Computed values

Crystal  Space group  System  Method  Remark  Result
tetragonal Cd4Mg5P20PdSi10  I-4, #82  -  DFT (r2SCAN)  -  volume 21 Å³ per atom
Na12Ag3GaCl16  Im-3m  -  r²SCAN+rVV10  -  net moment 0.0 μB per atom
monoclinic Cu2I5V  Cm, #8  -  revTPSS  -  density 5.48 g/cm³; states at Fermi level 0.55 per eV per atom
chalcopyrite LiInSe2  I-42d  -  HSE06+D3  -  net moment 0.0 μB per atom
orthorhombic Hf2O6Ti  Pbca, #61  -  DFT (r2SCAN)  -  energy of formation -3.6 eV per atom
tetragonal PdPt5  P4/mmm, #123  -  DFT (r2SCAN)  the magnetic order is undecided  largest atomic moment 0.27 μB; magnetisation 0.18 T; size of the spin polarisation at Fermi level 15 %; lead of parallel spins over the best other order 1 meV per magnetic atom
orthorhombic Ga17In18P35Sn2  Pmm2, #25  no spin  r²SCANh  -  density 4.56 g/cm³
cubic As2Pd(100) slab  Pa-3, #205  -  DFT (r2SCAN)  -  surface energy 0.9 J/m²